[a mean-field microkinetic model on rev-vdW-DF2 (worse than guessing on published processes)] AB-type thermal ALD process for CoSi2 on Si-terminated CoSi2(111) (A = Co(iPr-amd)2, B = SiH3N(CH3)2), doses: 10 Pa for 2 s then 100 Pa for 10 s, with 5 s purges, iPr-amd: N,N'-diisopropylacetamidinate (remark: this model missed its lab check; growth from the precursor alone may be false; the precursor already loosens a ligand as it lands; the model has no sink for the precursor's carbon, so any that stays limits growth; saturation is unsure, as dense layers rebuild the surface; self-limited growth, off the film's composition, with solid C favoured; growth that counts as self-limited may still rise with the dose): net number of Co atoms deposited per unit area per cycle at 400 °C = 13 atoms/nm², net number of Si atoms deposited per unit area per cycle at 400 °C = 0.00 atoms/nm²